| compound | space group | method | conduction-band effective mass [m_0] |
|---|---|---|---|
| B3AlP3Sb | Cm, no. 8 | r²SCAN | 0.32 |